r²SCAN+rVV10 predicts that a slab model of the monoclinic HfO2 (111) surface (P21/c, free-standing, 6 cation layers) (bare surfaces) (remark: not checked against measurements; the k-mesh can miss a band edge) has an EA (bulk band edge, mean of both faces) of 2.83 eV.
one-shot HSE06 on r²SCAN+rVV10 orbitals and geometries predicts that a freestanding anatase (I41/amd) TiO2 (001) slab with 6 cation layers (2×2 supercell, 3 H2O adsorbed on each surface per 57 Å² cell) (remark: not checked against measurements; sensitive to the arrangement of H; one-shot gaps come out too wide in this compound; the k-mesh can miss a band edge) has an EA (bulk band edge, mean of both faces) of 3.77 eV.
one-shot HSE06 on r²SCAN+rVV10 orbitals and geometries gives an unsupported (001) nanosheet comprising 6 cationic layers of t-Hf0.5Zr0.5O2 (P42/nmc) (indexing cell: 3.6 × 3.6 × 5.2 Å, cation order: alternating Hf/Zr planes, NH3 coverage: 2 per 26 Å² cell on each face) (remark: not checked against measurements; it may have no barrier to the lower form; sensitive to the arrangement of H; only metastable; the k-mesh can miss a band edge) an EA (bulk band edge, mean of both faces) of -0.64 eV.
HSE06 on r²SCAN+rVV10 geometries gives a free-standing (100) film of 3 cation layers cut from antipolar orthorhombic (Pbca) ZrO2 (indexed on a 10.1 × 5.3 × 5.1 Å cell, bare) (remark: not checked against measurements; it may have no barrier to the lower form; only metastable; the k-mesh can miss a band edge) a χ (from bulk CBM, face with higher E_vac) of 3.22 eV and an electron affinity χ of the lower-E_vac face, referenced to the bulk conduction band minimum of 2.85 eV.
r²SCAN+rVV10 gives a free-standing (001) film of 6 cation layers cut from β (C2/m) Ga2O3 (indexed on a 12.2 × 3.0 × 5.8 Å cell, 2×1 cell, with 1 × (O replaced by 2 Cl) on each face per 37 Å² cell) (remark: not checked against measurements; the k-mesh can miss a band edge) an EA (bulk band edge, mean of both faces) of 4.95 eV.